First-principles data

Task: estimate the transition-state theory on optB88-vdW//r²SCAN+rVV10 result for the reaction [C4H9S]* + MoO2(acac)2 → acac* + [C4H9S]MoO2(acac) (MoO2(acac)2 = bis(acetylacetonato)dioxomolybdenum) at a full inhibitor layer of butanethiol (bound by BuSH → C4H9S* + ½ H2; 5.9 per nm²) on clean Mo(110) (1.54 nm² cell, gas at 10 Pa) (remark: not checked against measurements; a structure isn't fully relaxed; from a constrained structure, not a true saddle; its electronic state is in doubt; the final products' energy is unknown; with estimated vibrations).
Answer: log10 of the site-normalized net reaction rate in s⁻¹ at 150 °C, with competing channels neglected -78.9, log10 of the site-normalized net reaction rate in s⁻¹ at 250 °C, with competing channels neglected -64.9 and log10 of the site-normalized net reaction rate in s⁻¹ at 350 °C, with competing channels neglected -55.3

Task: estimate the r²SCAN+rVV10 result for a free-standing (010) slab of monoclinic (P21/c) Hf0.5Zr0.5O2 with 6 cation layers (Hf and Zr in alternate planes, with 2 NH3 taken up on each face per 27 Å² cell) (remark: not checked against measurements; sensitive to the arrangement of H).
Answer: percent change in the distance between cation planes 1 and 2 with respect to the bulk (counting from the side with the higher vacuum level) 0.0 %, percent change in the distance between cation planes 2 and 3 with respect to the bulk (counting from the side with the higher vacuum level) 0.3 %, percent change in the distance between cation planes 3 and 4 with respect to the bulk (counting from the side with the higher vacuum level) -0.1 %, percent change in the distance between cation planes 4 and 5 with respect to the bulk (counting from the side with the higher vacuum level) 0.2 % and percent change in the distance between cation planes 5 and 6 with respect to the bulk (counting from the side with the higher vacuum level) 0.0 %

Task: estimate the r²SCAN+rVV10 result for polar orthorhombic Hf0.25Zr0.75O2 (space group 29) with a cation-site Ce fraction of 6.25% (stress-free, one quasi-random Zr23Hf7Ce2O64 cell, uniform polarization reversal through the tetragonal structure) (remark: not checked against measurements).
Answer: switching barrier E_b 40.6 meV per formula unit, E_reversed − E_initial (dopants fixed in place) 2.6 meV per formula unit and spontaneous polarization P_s (half the switched charge along c) 51.3 μC/cm2

Q: What does harmonic transition-state theory on rev-vdW-DF2 give for CH3C(CH3)N(ads) → CH3C(CH2)N(ads) + H(ads) on Si-terminated TaSi2(10-12) (remark: this method missed its lab check on barriers)?
A: The lg(k_fwd/s⁻¹) at 200 °C is 1.8, the lg(k_fwd/s⁻¹) at 300 °C is 3.6 and the lg(k_fwd/s⁻¹) at 400 °C is 4.9.

Q: What does B2GP-PLYP-D3(BJ)//ωB97X-D3(BJ) give for the gas-phase dissociation Ni(EtCp)F → Ni(EtCp) + F (remark: not checked against measurements)?
A: The 0 K bond dissociation energy is 4.69 eV.

Task: estimate the LAK result for LaNi2AsN in Cmcm (r2SCAN structure, axes a < c < b).
Answer: Fermi velocity averaged over the Fermi surface 3.11 ×10⁵ m/s

Task: estimate the DFT-r2SCAN result for an O atom (bonded to 3 In and 1 Ga; 2.77 Å from the defect) at an O vacancy holding one H (charge -1; as H on metal; the missing O was bonded to 2 In and 1 Zn; nearest metals In at 1.6 Å, In at 2.1 Å, In at 2.2 Å, Zn at 2.6 Å and Zn at 3.1 Å) in amorphous oxide with a metal composition of In:Ga:Zn = 3:1:1 (remark: such values missed their lab check; a learned potential made the glass; it may ionize in a larger cell; metals trap two of the electrons, and in HSE06 such forms are almost never as stable as charge +1).
Answer: C_Q (e²qQ/h) of ¹⁷O -1.97 MHz and electric-field-gradient (EFG) asymmetry η 0.40

Q: What does DFT-r2SCAN give for C on P's site in zinc-blende InP in F-43m (charge -1, atom: P with 4 In at 2.55 to 2.61 Å, 4.1 Å from the defect)?
A: The net Bader charge on P in the ground state is -0.84 e and the shift in the QTAIM atomic charge of P from its value in the defect-free crystal is -0.02 e.

Task: estimate the PBE0-D3(BJ)//ωB97X-D3(BJ) result for the gas-phase dissociative ionization e⁻ + Hf(OMe)4(AsH3) → Hf(OMe)4⁺ + AsH3 + 2 e⁻ (remark: not checked against measurements).
Answer: minimum energy thermochemically required for the reaction at 0 K 9.02 eV

Task: estimate the r²SCAN with semicore states result for a Zn atom (bonded to 4 O at 1.93 to 2.04 Å) (the lower in coupling of 2 such) in amorphous oxide with a metal composition of In:Ga:Zn = 5:1:3 (defect-free, quenched sample 3) (remark: such values missed their lab check; a learned potential made the glass).
Answer: ⁶⁷Zn quadrupolar coupling constant C_Q -13.3 MHz

Q: What does PBEsol on rescaled r²SCAN geometries give for a free-standing (100) slab, 0.72 nm thick, of copper in Fm-3m (4 atomic layers, with 7.8 O atoms/nm² adsorbed in an ordered layer on the top face, 300 K, current along [011]) (remark: not checked against measurements)?
A: The ballistic conductance per unit width for a Fermi level shift of -0.2 eV is 6.36 G₀/nm, the ballistic conductance per unit width for a Fermi level shift of -0.1 eV is 7.14 G₀/nm, the ballistic conductance per unit width for a Fermi level shift of +0.1 eV is 8.04 G₀/nm and the ballistic conductance per unit width for a Fermi level shift of +0.2 eV is 8.52 G₀/nm.

Q: What does r²SCAN+rVV10//rev-vdW-DF2 give for the step Al(Me-amd)(C2H5)_ad → Al(Me-amd)_ad + C2H5_ad on the Al/Ni-terminated NiAl(110) slab (Me-amd: N,N'-dimethylacetamidinate) (remark: the same calculation in rev-vdW-DF2 missed its lab check)?
A: The energy barrier for the surface reaction from the adsorbed initial state is 0.86 eV.

Q: What does DFT-r2SCAN give for a Ta atom (bonded to 1 O at 2.19 Å and 5 C at 2.20 to 2.30 Å; in the electrode's outer plane) in a stack of metal-insulator-metal stack (monoclinic HfO2(001), TaC(001) electrodes) (remark: one small model of the interface)?
A: The Ta Bader charge (ground state) is 2.14 e.

Q: What does RPBE on rescaled rev-vdW-DF2 geometries give for Cl in place of one Ni atom 3.8 Å below the Ni-terminated δ-Ni2Si(100) surface (axes b < a < c, Cl relaxes off the site) (remark: the same calculation in rev-vdW-DF2 missed its lab check on pure metals; the clean slab may be magnetic)?
A: The energy to replace nickel with chlorine, using ferromagnetic solid nickel and gas-phase HCl minus ½ H2 as reservoirs is 4.76 eV.

Q: What does r²SCAN+rVV10//rev-vdW-DF2 give for an adlayer of atomic H on Si-terminated HfSi(210) (axes b < c < a) (1.07 nm² cell) (remark: not checked against measurements)?
A: The adsorbate formation energy averaged over the layer, 16.8 nm⁻², with the chemical potential set by H2(g) is -0.15 eV and the adsorbate formation energy averaged over the layer, 20.6 nm⁻², with the chemical potential set by H2(g) is -0.08 eV.

Q: What does r²SCAN+rVV10 give for the reaction nPrCOOH → C4H7O2* + H* (by O-H scission; nPrCOOH = butanoic acid) on clean Ru(0001) (1.01 nm² cell)?
A: The O–H separation at the saddle point for the bond that breaks is 1.30 Å and the lower bound on the magnitude of the imaginary vibrational frequency at the transition state is 1115 1/cm.

Q: What does a collision-limit estimate on PBE0-D3(BJ) give for the gas-phase reaction Si(OH)4 → Si(OH)3 + OH (remark: not checked against measurements)?
A: The log10 of an upper bound on the high-pressure rate constant in s⁻¹ at 200 °C is -41.7, the log10 of an upper bound on the high-pressure rate constant in s⁻¹ at 300 °C is -31.1 and the log10 of an upper bound on the high-pressure rate constant in s⁻¹ at 400 °C is -23.7.

Task: estimate the DFT (LDA) result for the perovskite modification of LaScO3 ((001) film at -3% biaxial strain, space group P21/m, pseudocubic axes a ≤ b, single domain at 0 K and fixed strain) (remark: not checked against measurements).
Answer: average total (electronic + ionic) dielectric constant 28.2, static dielectric constant perpendicular to the film 34.7, a-axis static dielectric constant 23.3, b-axis static k value 26.5 and static dielectric constant along c 34.7

Q: What does DFT-r2SCAN give for substitutional N at the O site in a-InGaZnO with In:Ga:Zn = 5:1:6 (at an O site originally bonded to Ga at 1.82 Å, In at 2.15 Å, In at 2.16 Å, Fermi level at the conduction band minimum, against ½N2 and ½O2) (remark: a learned potential made the glass; not checked against measurements, and a related check on crystals missed; a single hole may be bound too weakly; one site in one model; may include the glass's own relaxation)?
A: The energy of formation for charge state 0 is 4.39 eV.

Q: What does r²SCAN+rVV10 give for a periodic stack of TiO2 and SnO2 (001) layers sharing one rutile lattice (2 and 1 cation planes in turn, stress-free, space group P21/c) (remark: not checked against measurements; the rutile cell can't hold a distortion that may lower it)?
A: The mean titanium–ligand distance is 1.959 Å, the shortest Ti–ligand distance is 1.918 Å, the CN_eff(Ti) is 5.9, the maximum displacement d_max of Ti from its ideal site is 0.07 Å, the mean tin–ligand distance is 2.053 Å and the shortest Sn–ligand distance is 2.049 Å.

Q: What does r²SCAN+rVV10 give for the reaction H2O(g) → OH* + H* (dissociative adsorption) at neighbouring atoms of two dimers in one row (bare Ge and bare Ge) on clean Si(001)-2×1 (2.36 nm² cell) (remark: not checked against measurements; the adsorbed state is at another site)?
A: The energy of adsorption before reaction, with negative values for bound states is -0.95 eV.

Q: What does DFT-PBEsol give for pseudomorphic Rh on Au(110) (remark: the same calculation in r2SCAN+rVV10 missed its lab check on wetting)?
A: The ΔE_f (ML 1) per atom vs. unstrained bulk metal, negative for wetting is 1.29 eV, the energy per atom to add ML 2, referenced to strain-free bulk metal is 0.36 eV, the surface energy change Δγ at 1 ML, with the film metal referenced to its bulk is 1.76 J m⁻², the E_b per atom at 1 ML vs. free atoms (positive = bound) is 5.38 eV and the energy of the substrate-capped first monolayer relative to the uncapped overlayer, per film atom is -0.46 eV.

Q: What does PBE0-D3(BJ) give for gaseous Hf(hmds)(OMe)3 (hmds: bis(trimethylsilyl)amido)?
A: The molecular dipole moment is 1.10 D, the E_HOMO is -6.72 eV, the calculated ΔE_HOMO-LUMO is 6.39 eV, the zero-point vibrational energy is 925.9 kJ mol⁻¹, the standard-state entropy at 298 K is 792 J/(mol K) and the harmonic wavenumber of the most intense infrared absorption is 1226 1/cm.

Task: estimate the PBEsol ΔSCF on r²SCAN geometries result for a nearest-neighbor Mg_Si–S_O pair in alpha-quartz silicon(IV) oxide in P3_221 (charge 0, atom: S with 1 O at 1.74 Å and 1 Si at 2.16 Å, part of the defect) (remark: such values missed their lab check, which had only other elements).
Answer: S 2p XPS chemical shift vs. S on the O site (q = 0) 1.55 eV